Simulation summary

formula & symmetry & system & functional & remark & result \\
\hline
C segregated to the coincidence interface between Rh(111) and N-terminated wurtzite AlN(000-1) & - & 1 solute per 0.75 nm², 4:3 surface unit cell match, twist angle 30°, AlN strain -0.1% and -0.1% & PBEsol & the same calculation in r2SCAN missed its lab check; an idealized interface, with no sites tried inside the AlN; includes a transfer of charge that parted faces wouldn't have & change in ideal work of separation per segregant atom, Rice-Wang thermodynamic model, segregant on the AlN fracture surface (negative if embrittling) -2.78 eV \\
aluminum & #225 & Hf_Al at the 1/2⟨110⟩ edge dislocation, 1/2⟨110⟩(111) slip system, dislocation line along ⟨112⟩, one defect every 9.8 Å along the dislocation & PBEsol & - & nearest-neighbor distance of Hf in the bulk 2.86 Å; Löwdin atomic charge on Hf (bulk) -0.02 e \\
amorphous InGaZnO4 of low density (4.75 g/cm³) & - & In atom (bonded to 5 O; 3.81 Å from the defect) at an O vacancy holding two H (charge 0; as two H on metals; the missing O was bonded to 2 In and 1 Zn; nearest metals In at 2.1 Å, In at 2.5 Å, Zn at 2.5 Å, Zn at 2.6 Å and Zn at 3.7 Å) & HSE06 on r2SCAN geometries & such values missed their lab check, which had only other elements; a learned potential made the glass & ¹¹⁵In quadrupolar coupling constant C_Q 238 MHz \\
reaction TiF3(g) → TiF2(g) + F(g) & - & - & PBE0-D3(BJ)//ωB97X-D3(BJ) & not checked against measurements & ΔE_diss(0 K) 6.21 eV \\
I-transfer step from adsorbed SiHI to the Cu(111) surface, SiHI* → SiH* + I* & - & - & harmonic transition-state theory on RPBE//rev-vdW-DF2 & - & log10 k_f(200 °C) in s⁻¹ 9.9; log10 k_f(300 °C) in s⁻¹ 10.3; log10 k_f(400 °C) in s⁻¹ 10.6; log₁₀(k_−1/s⁻¹), reverse step, per site with θ = 1 for each reacting adsorbate, T = 300 °C 7.5 \\
aqueous In-O scission with H2O2 as the etching species (no O-O cleavage, In(OH)F(H2O)-OIn(OH)2(H2O) cluster for In2O3) & - & 3 added explicit waters, c(etchant) = 1 mol/L, via initial addition of the new group to the metal & LC-ωPBE-D3(BJ)/SMD//B3LYP-D4 & this method missed its lab check; in ωB97M-V/SMD it lies below a neighboring minimum, so is no barrier from that side; includes the metal's uptake of water; the metal may hold too few waters; forms with a further bridge, which can be much lower, were left out & relative free energy of the second transition structure (H transfer) at 25 °C, with the sum of the isolated reactants set to zero -35.7 kJ/mol \\
β-Si3N4(0001) with surface densities of 6.0 nm⁻² OH and 6.0 nm⁻² NH, following replacement of 0.7 nm⁻² OH with Cl & - & reaction OH(surface) + HCl(g) → Cl(surface) + H2O(g), surface unit cell of 1.50 nm² & RPBE//r2SCAN+rVV10 & not checked against measurements; the starting surface has a lower form & integral reaction energy at this coverage, averaged from zero coverage 0.29 eV \\
β-Ni3Sb & - & r2SCAN-relaxed structure & HSE06 & the lattice has imaginary phonons at 295 K in one or more functionals & G/A (ballistic) across (001) 1.14 ×10¹⁵ S/m²; G/A (ballistic) across (110) 1.08 ×10¹⁵ S/m²; G/A (ballistic) across (111) 1.12 ×10¹⁵ S/m² \\
amorphous TiO2 network & - & reaction Ti-O + NH3 → Ti-NH2 + H-O of one molecule with one Ti-O bond, representative scissile bond of 2.02 Å, attacked Ti center 6-fold coordinated by O, departing O 3-fold by Ti, angled 109° and 129° from that bond & r2SCAN on r2SCAN+rVV10 geometries & the same calculation in r2SCAN+rVV10 missed its lab check on reaction energies; a learned potential made the glass; other bonds change too; the search is unsure in glasses with a metal; the attacked bond doesn't fully break & overall reaction energy from the free gas molecule and guest-free glass to the product (negative if downhill) 1.77 eV \\
Co/Si-terminated CoSi(100) with adsorbed CCHNC & - & - & RPBE//rev-vdW-DF2 & the same calculation in rev-vdW-DF2 missed its lab check & formation energy relative to CH4(g), NH3(g) and H2(g) 6.37 eV \\
Ti(OMe)4 adsorbed on α-quartz SiO2(0001) with 9.7 geminal silanols per nm² & - & coverage 0.70 per nm², intact & r2SCAN+rVV10 & this method missed its lab check; counts from the monomer, though the vapour can be largely dimers & E_ad (negative values indicate attraction to the surface) -1.05 eV \\
gas-phase reaction PF3 → PF2 + F & - & - & ωB97M-V//PBE0-D3(BJ) & - & reaction enthalpy at 298 K 549.6 kJ/mol \\
reaction Ru(dmbd)(CO)3* → Ru(dmbd)(CO)2* + CO* on Al-terminated RuAl(100) & - & dmbd: 2,3-dimethylbutadiene & RPBE//rev-vdW-DF2 & - & transition-state energy relative to the gas-phase reactant 1.10 eV \\
amorphous In-Ga-Zn-O (In:Ga:Zn = 1:2:1) & - & Ga atom (bonded to 5 O at 1.85 to 2.09 Å) (the lower in coupling of 2 such), non-defective cell, melt-quench realization 2 & HSE06 on r2SCAN geometries & such values missed their lab check; a learned potential made the glass & ⁷¹Ga quadrupolar coupling constant C_Q -15.6 MHz \\
gas-phase reaction GeHBr3 → GeBr3 + H & - & - & a collision-limit estimate on r2SCAN-D4//PBE0-D3(BJ) & not checked against measurements & log10(k∞,max/s⁻¹) at 200 °C -15.8; log10(k∞,max/s⁻¹) at 300 °C -10.1; log10(k∞,max/s⁻¹) at 400 °C -6.1 \\
CO⁺ + Co(CO)3 + 2e⁻ fragmentation channel of gas-phase Co(CO)4 under electron impact & - & - & B2GP-PLYP-D3(BJ)//ωB97X-D3(BJ) & not checked against measurements; spin-contaminated & thermodynamic threshold energy at 0 K 15.78 eV \\
thermal atomic layer deposition of IrSi on the silicon-terminated IrSi(011) surface (lattice parameters b < a < c) from Ir(CH2CHCH2)(CO)3 followed by SiHCl3 and then H2 & - & doses: 10 Pa for 2 s then 100 Pa for 10 s then 100 Pa for 10 s, with 5 s purges & a mean-field microkinetic model on RPBE//rev-vdW-DF2 (worse than guessing on published processes) & this model missed its lab check; growth from the precursor alone may be false; the model has no sink for the precursor's carbon, so any that stays limits growth; self-limited growth, off the film's composition, with solid C favoured; not yet steady & net GPC (Ir, 200 °C) 0.66 atoms/nm²; net GPC (Si, 200 °C) 0.00 atoms/nm² \\
wurtzite zinc oxide & - & zinc vacancy neighboring substitutional tin on the zinc site, charge +1, spin 1/2, about C1 symmetry, nucleus: O with 4 Zn at 1.96 to 1.99 Å, 3.0 Å from the atom with the most spin & DD-PBE0 on HSE06 geometries & - & isotropic hyperfine interaction with the oxygen-17 nucleus -4.41 MHz; oxygen-17 anisotropic hyperfine constant b, defined by A∥ = a + 2b -6.51 MHz; nuclear quadrupole coupling constant of ¹⁷O -0.54 MHz; local spin population from Voronoi analysis 0.035 electrons \\
rearranged form of bare monoclinic HfO2(001), after replacing 8.5 O per nm² by S & - & reaction O(surface) + 1/2 S2(g) → S(surface) + 1/2 O2(g), surface unit cell of 1.05 nm² & rev-vdW-DF2//r2SCAN+rVV10 & not checked against measurements; a rebuilt layer, which a real surface needn't reach & integral reaction energy at this coverage, averaged from zero coverage 1.90 eV \\
monoclinic ZrO2(001) slab supported on non-crystalline SiO2 & - & O atom (bonded to 2 Si at 1.61 Å with an angle of 155°; 6.7 Å into the amorphous SiO2 from the interface) in a stack & r2SCAN ΔSCF on HSE06 geometries & atoms' shifts narrowly missed their lab check; one small model of the interface; includes this model's interface dipole & O 1s BE shift vs. the mean BE inside m-ZrO2 2.09 eV \\
TiN(111), with a full layer of O in the places of the next N, and H on one O in three & - & C atom (in C6H19N2Si, which has no bond to the surface; bonded to 3 H and N; C-N 1.46 Å) of reacted SiMe2(NMe2)2 (turned into C6H19N2Si (with H from the slab, with no bond to the surface)), coverage 1.08 per nm² & RPBE ΔSCF on r2SCAN+rVV10 geometries & its lab check passed, but had no case like this; an idealized termination; other products may be lower; the hole is probably overscreened in this small cell; a charge-transfer final state, so the main line may lie higher & carbon 1s electron binding energy below the Fermi level after calibration against a single experimental peak 287.00 eV \\
Si(100) (2×1) reconstructed surface with every dimer atom capped by one H & - & reaction Si-H* + TiI4 → Si-I* + TiHI3, 1.18 nm² supercell, gas pressure 10 Pa & transition-state theory on r2SCAN+rVV10 & this method missed its lab check on sticking probabilities & k_B T² d ln k/dT for the reaction from the adsorbed state at 250 °C 1.02 eV; log₁₀ of the Arrhenius prefactor for the surface reaction starting from the adsorbed state, in s⁻¹, at 250 °C 12.2; log10[k(250 °C)/s⁻¹] for the adsorbed precursor state reacting 2.4; log10(k_rev/s⁻¹) at 250 °C 8.9; log10 of the probability of reaction per gas-surface collision at 250 °C -11.7 \\
gas-phase dissociative electron attachment e⁻ + InMe(NMe2) → In(NMe2)⁻ + CH3 & - & - & CCSD(T)//ωB97X-D3(BJ) & not checked against measurements & thermodynamic threshold energy at 0 K 0.61 eV \\
W & Im-3m & in hydrostatic tension & r2SCAN & - & lowest phonon frequency on a small supercell's q-grid at mean linear strain ε = 8% (zone-centre acoustic modes omitted, negative for an unstable mode) 1.59 THz; lowest phonon frequency on a small supercell's q-grid at mean linear strain ε = 10% (zone-centre acoustic modes omitted, negative for an unstable mode) 0.39 THz \\
clean ruthenium (0001) surface & - & reaction H2 → H* + H*, 1.01 nm² surface unit cell & optB88-vdW//r2SCAN+rVV10 & r2SCAN+rVV10 missed its lab check on barriers & transition-state energy relative to the separated reactants -0.38 eV \\
GaCl3/a-Al2O3 with 7.2 surface OH groups per nm² & - & non-dissociative adsorption, θ = 0.90 nm⁻² & r2SCAN+rVV10 & one small patch, and a learned potential made the glass; the surface is metastable, as it has a lower form; a bond of the surface opens & min. d(Ga–O), adsorbate Ga to surface O 1.90 Å; shortest hydrogen bond donated by surface O-H groups, H···Cl distance 2.38 Å; largest change in gallium-chlorine bond length on adsorption 0.075 Å \\
wurtzite GaN carrying Mg on the cation sublattice at 2.08% site occupancy and O on the anion sublattice at 2.08% site occupancy & - & fully relaxed, single Ga47MgN47O SQS & r2SCAN & not checked against measurements & longitudinal acoustic velocity along c (open circuit) 8.10 km/s \\
gaseous BMe2(OtBu)⁺ & - & doublet, cation of: (tert-butoxy)dimethylborane & ωB97X-D3(BJ) & - & Hirshfeld partial charge on boron 0.31 e; least positive methyl ligand charge (Hirshfeld) 0.17 e; maximum Hirshfeld charge on a single methyl ligand 0.22 e; Hirshfeld charge on the tert-butoxide ligand 0.30 e; unpaired spin population on boron from Hirshfeld analysis 0.12; minimum Hirshfeld spin population on a single methyl ligand 0.24 \\
the reaction CH3CHCH* → CH3CCH* + H* on Ni/Si-terminated NiSi(111) & - & - & rev-vdW-DF2 & - & C–H distance in the transition state, breaking bond 1.82 Å; abs(ν_imag) at the TS, rigid slab 597 cm-1; transition-state net Bader charge of the adsorbate -1.89 e; ZPE correction to E_a,fwd -0.16 eV \\
AuCu3-type YIn3 & Pm-3m & averaged over orientations, single crystal with fully diffuse surfaces & PBEsol + a Boltzmann size-effect model & not checked against measurements; its bulk resistivity comes from a calculation that missed its lab check & thin-film resistivity at 295 K and 5 nm thickness 23.3 μΩ-cm; thin-film resistivity at 295 K and 10 nm thickness 18.1 μΩ-cm; thin-film resistivity at 295 K and 20 nm thickness 15.2 μΩ-cm; thin-film resistivity at 295 K and 50 nm thickness 13.6 μΩ-cm \\
aqueous cleavage of the P-O bond of [PH(O)(OH)-OPH(O)2]⁻ by water & - & 3 additional explicit water molecules, pure water, direct pathway without an adduct & B3LYP-D4/C-PCM & this method missed its lab check & rise in G at 25 °C evaluated between the same two points as the ωB97M-V barrier 104.2 kJ/mol \\
C2H5* fragmentation step giving CH3* + CH2* on a HfN(100) slab with an Hf/N mixed termination & - & - & optB88-vdW//rev-vdW-DF2 & the same calculation in rev-vdW-DF2 missed its lab check; the program warned about an electronic state & barrier height from the adsorbed reactant to the transition state 1.80 eV \\